According to r²SCAN+rVV10, AlN with dual cation substitution by Mg (16.7%) and Zr (16.7%) in the layered-hexagonal (h-BN-type) phase, layers held planar (epitaxially strained to the (0001) plane of the wurtzite phase at +2% biaxial strain, single Al32Mg8Zr8N48 SQS) has a cell volume normalized per cation site of 21.05 Å3, a c-to-a ratio of 1.343 and an average biaxial film stress σ_f (compressive negative) of -13.7 GPa.

According to r²SCAN+rVV10, a loss peak (mostly the bend of NH bonded to two Si) in the infrared difference spectrum (after less before, reacting groups only, field normal to the surface, 20 cm-1 line width) of the step N-HfCl3* + N2H4 → N-HfCl2(NHNH2)* + HCl (earlier: HfCl4 binds at N-H and loses Cl as HCl) on β-Si3N4(0001) with 6.0 NH2 and 6.0 NH per nm² (1.5 nm² cell) (remark: not checked against measurements; the product may have lower forms) has a loss of infrared intensity per cell, expressed as that of a single line of equal height of 5.9 km/mol.

At the RPBE on rescaled r²SCAN geometries level, the F-H complex (off-center substitutional F at the Mo site, interstitial H) in Mo (space group No. 229) (supercell: 108 sites, separation: 2.13 Å, shared host neighbors: none, Mo neighbors: 5 for F, 3 for H) (remark: not checked against measurements; may include binding to the vacancy beside F; the interaction reaches far, so further shells and periodic images may matter) shows a binding energy (positive for attraction) of 0.848 eV.

At the r²SCAN ΔSCF on r²SCAN+rVV10 geometries level, a Cl atom (bonded to Ta; one of 5 alike) of intact adsorbed TaCl5 on clean GaAs(110) slab (coverage 0.74 × 10¹⁴ cm⁻²) (remark: not checked against measurements; less sure, as electrons probably drifted into a level that the hole pulls down) shows a Cl 2p3/2 core-electron binding-energy shift relative to molecular TaCl5 in the gas phase, Cl bound to Ta, mean over 5 atoms of -1.97 eV and a screening contribution to the Cl 2p3/2 CLS with respect to Cl bonded to Ta in TaCl5(g), averaged over 5 such reference atoms of -1.81 eV.

At the HISS level, a Si_P center in GaP (total magnetic moment 1 μB for q = 0 and 0 μB for q = -1) (remark: such values missed their lab check) shows an E_em for electron capture at q = 0 (vertical, if radiative) of 1.96 eV and a vertical photoionization energy for hole emission from charge state 0 of 0.58 eV.

According to rev-vdW-DF2, inward diffusion of O at the Co/Si-terminated CoSi2(110) surface (the most weakly bound atom of an adsorbed layer of 4.9 O atoms/nm² (4 per cell), with the others left on the surface, from its most stable site on the surface to that up to 2.15 Å deep) (remark: not checked against measurements) has an overall activation energy (no ZPE) of 2.73 eV, a zero-point vibrational energy (ZPVE) correction to the barrier height of -0.02 eV and a frequency factor at 300 °C of 5.3e+12 s⁻¹.

At the r²SCAN+rVV10 level, ZrSSe on ZrSe2 with the S plane at the interface (S-Zr-Se upward), sliding from AbC AcB to AbC BaC stacking (stacking listed bottom to top, anions in uppercase, layers strained to a common in-plane lattice constant) (remark: not checked against measurements) shows an a of 3.761 Å, a biaxial strain in the ZrSe2 layer of -0.80 %, an in-plane strain of the ZrSSe layer (S-Zr-Se from the bottom), biaxial of 0.75 %, an unsigned potential step across a free-standing ZrSSe layer on this lattice of 0.086 V, a change in the electrostatic potential discontinuity, top-side minus bottom-side vacuum of -63.4 mV and a switchable 2D polarisation (half the magnitude of the change in vertical dipole per unit area) of 0.281 pC/m.

According to r²SCAN molecular dynamics, one impact of a neutral 5 eV H atom on initially clean buckled-dimer Si(100)-p(2×2) with 13.5 F atoms added per nm² (normally incident, aim offset 0.1 Å from the highest Si atom, line passing F (0.8 Å above the top) at 1.30 Å and F (0.6 Å above the top) at 1.50 Å, slab 0 K, depth origin at the host's highest atom, increasing downward, negative above) (remark: one trajectory, not a mean) has a projectile depth in the 0.3 fs snapshot of -3.34 Å, a projectile depth in the 2.3 fs snapshot of -2.71 Å, a projectile depth in the 4.4 fs snapshot of -2.08 Å, a projectile depth in the 6.8 fs snapshot of -1.40 Å, a projectile depth in the 8.9 fs snapshot of -1.10 Å and a projectile depth in the 10.5 fs snapshot of -1.30 Å.

According to HSE06 on r²SCAN geometries, a Ga atom (bonded to 5 O; to 4 O without the defect; 2.47 Å from the defect) at interstitial H (charge -1; as a hydroxyl; nearest metals Ga at 2.5 Å, In at 2.7 Å, Ga at 2.9 Å, In at 2.9 Å and Ga at 3.1 Å) in amorphous 2:3:1 indium-gallium-zinc oxide (remark: such values missed their lab check; a learned potential made the glass; metals trap two of the electrons, and in HSE06 such forms are almost never as stable as charge +1) has a C_Q(⁷¹Ga) of 28.6 MHz.

According to HSE06 + one-dimensional multiphonon theory, a Nb_Zr center in monoclinic ZrO2 (space group No. 14) (total magnetic moment 1 μB for q = 0 and 2 μB for q = -1) (remark: such values missed their lab check badly, and real capture can be far faster) has an electron capture cross section by direct multiphonon emission at 300 K for the defect in charge state 0 of 5.4e-15 cm², an electron capture cross section by direct multiphonon emission at 150 K for the defect in charge state 0 of 8.1e-15 cm², an electron capture cross section by direct multiphonon emission at 450 K for the defect in charge state 0 of 4e-15 cm², an electron trapping coefficient at 300 K via direct multiphonon emission, trap charge state 0 prior to capture of 3.6e-08 cm³/s and an E_a of the electron capture cross section around 300 K, defect initially in charge state 0 of -0.02 eV.

According to harmonic transition-state theory on r²SCAN+rVV10//rev-vdW-DF2, the reaction H2O2* → OOH* + H* on Ir(111) precovered with 7.8 CO per nm² (1.03 nm² cell) (remark: the same calculation in rev-vdW-DF2 missed its lab check on clean surfaces' barriers; the layer rearranges into a higher form than its reference, and a lower one may exist; any barrier to entering the layer is left out) has a common logarithm of the reaction probability per surface collision from the gas phase at 300 °C, layer blocking not included of -2.2.

According to r²SCAN, an O atom (bonded to 1 In, 2 Ga and 1 Zn; 3.05 Å from the defect) at an O vacancy (charge 0; the missing O was bonded to 1 In and 2 Zn; nearest metals Zn at 1.8 Å, In at 1.8 Å, Zn at 1.8 Å, In at 3.4 Å and In at 3.4 Å) in amorphous In-Ga-Zn oxide (In:Ga:Zn = 1:3:2) (remark: such values missed their lab check; a learned potential made the glass) has a ¹⁷O NMR quadrupolar coupling parameter C_Q of -1.02 MHz and an electric field gradient asymmetry parameter of 0.46.

At the r²SCAN+rVV10 with HSE06 band edges level, a Co_i center in ordered Mg0.5Zn0.5Se (space group No. 115) (ordered alloy) (remark: a lower state may be missing; such peaks were too low in GaN) shows a free-to-bound emission peak (radiative electron capture, initial q = +2) of 1.35 eV.

According to B3LYP-D4/C-PCM with no outer waters, the aqueous species Hf(C6H4NO2)(OH)(H2O)5²⁺ (dodecahedral, singlet, ligand bound by 1 carboxyl O and 1 ring N; ligand, in any protonation state: picolinate) has a highest vibrational wavenumber in the harmonic approximation of 3834 cm-1.

According to DD-PBE0 on HSE06 geometries, substitutional Tc on the Ga site in beta-Ga2O3 (space group C2/m) (charge +1, spin 3/2, on the Ga site with 6 O at a mean 2.00 Å, about Cs symmetry, nucleus: Ga with 4 O at 1.82 to 1.89 Å, 3.45 Å from the atom with the most spin, mean of 2 alike) (remark: the isotropic part lacks core polarization) has an A_iso(⁶⁹Ga) of 9.33 MHz and a ⁶⁹Ga anisotropic hyperfine parameter b (A∥ = a + 2b) of 0.83 MHz.

At the LDA level, Pbca HfO2 with 6.25% Sr on the cation sublattice, charge-compensating vacancies on 3.12% of O sites and plane-by-plane dopant filling of adjacent cation planes perpendicular to the polar phase's c axis (fully relaxed Hf30Sr2O62 supercell) (remark: not checked against measurements) shows a ΔE vs. Pca2_1 of -9.4 meV per formula unit.

At the r²SCAN level, MoSi2 (C11b), (112)[1-10] symmetric tilt GB, Al on Mo site (0.82 nm² per solute atom) (remark: not checked against measurements) shows a free surface segregation energy E_seg (bulk MoSi2 substitutional reference, solute in its lowest-energy site on either fracture surface, exothermic negative) of -3.17 eV.

At the r²SCAN level, one impact of a neutral 50 eV Ne atom on fluorinated (-111)-oriented surface of monoclinic-phase HfO2 with fluorine at 18.3 atoms per square nanometre (incident at 0° to the surface normal, trajectory 1.14 Å from F (height 1.0 Å above the top) and 1.30 Å from Hf (depth 0.5 Å below the top), 0 K slab, snapshot at peak projectile force) (remark: not checked against measurements; one trajectory, not a mean) shows an E_pot relative to the resting slab plus the isolated projectile of 23.06 eV.

According to HSE06 at r²SCAN's lattice, the P_Si–F_O center in Si2N2O (space group No. 36) (charge -2, C1 symmetry, atom: the defect's F, with 1 Si as neighbours) has an Einstein frequency along the stiffest axis (all other atoms fixed) of 735 cm-1.

According to PBEsol, a single Y adatom on Pd(111) (remark: the same calculation in r2SCAN+rVV10 missed its lab check on metal adatoms) has an adatom adsorption energy, E_ads = E(slab+atom) − E(slab) − E(atom) of -7.171 eV.

At the PBEsol + non-self-consistent spin-orbit coupling on rescaled r²SCAN geometries level, a free-standing 0.67 nm thick (100) film of NbP (space group I41md) (4 atomic layers, with 2.6 Cl atoms/nm² adsorbed in an ordered layer on the top face) shows an electronic density of states D(E_F) per atom of the conducting material of 0.568 states/(eV atom).

According to r²SCAN, an O atom (bonded to 2 Ga and 1 Zn at 1.85 to 1.98 Å) in amorphous Ga-Zn mixed oxide with a molar Ga-to-Zn ratio of 2:1 (defect-free, melt-quenched sample 8) (remark: such values missed their lab check; a learned potential made the glass) has a ¹⁷O NMR quadrupolar coupling parameter C_Q of 4.17 MHz and an electric field gradient asymmetry parameter of 0.15.

According to r²SCAN, ordered In-for-Ge substitution (1 per 16 Ge sites) in Ge (space group No. 227) (Ge15In (F-43m), uncharged cell, pure shear stress on (111) along [11-2], other stresses zero) has a relative volume change at 1.4% shear strain of 0.0 %, a relative volume change at 3.5% shear strain of 0.0 %, a relative volume change at 7% shear strain of 0.0 %, a relative volume change at 10.5% shear strain of -0.2 %, a relative volume change at 14% shear strain of -0.3 % and a relative volume change at 17.5% shear strain of -0.4 %.

According to rev-vdW-DF2, the band of the Hf-N stretch of N bonded to two C and Hf (mixed with the rock of CH3 bonded to N; 2 modes per cell) at the reacting site after the step Hf-O-H* + Hf(NMe2)4 → Hf-O-Hf(NMe2)3* + HNMe2 (earlier: HfCl4 binds at O-H and loses Cl as HCl, then H2O replaces the grafted group's Cl with OH, releasing HCl (three times)) on α-cristobalite SiO2(101) with a single-silanol density of 4.9 nm⁻² (cell area 1.6 nm²) (remark: such values missed their lab check in r2SCAN+rVV10; the product may have lower forms) has an intensity-weighted average harmonic wavenumber of 524 cm-1.